DFT results

Task: estimate the vdW-DF-C09 result for ordered CdSe0.25Te0.75 in R3m.
Answer: calculated lowest direct band-gap energy E_dir 0.252 eV